Computed values

molybdenum (space group No. 229), ordered alloy with Ta substituting for 1 of 16 Mo atoms, Mo15Ta (Pm-3m), neutral cell by PBEsol → mean lattice constant a (of the host's cell) 3.139 Å
copper (space group No. 225), ordered alloy with S substituting for 1 of 16 Cu atoms, Cu15S cell with Im-3m symmetry, no net charge by PBEsol → mean lattice constant a (of the host's cell) 3.584 Å
germanium (space group No. 227), ordered alloy with C substituting for 1 of 16 Ge atoms, charge-neutral Ge15C cell with F-43m symmetry by PBEsol → mean lattice constant a (of the host's cell) 5.542 Å
gallium(III) nitride (space group No. 186), ordered alloy with Mg substituting for 1 of 8 Ga atoms, wurtzite phase, neutral Ga7MgN8 cell with P3m1 symmetry by RPBE → mean lattice constant a (of the host's cell) 3.262 Å, mean lattice constant c (of the host's cell) 5.314 Å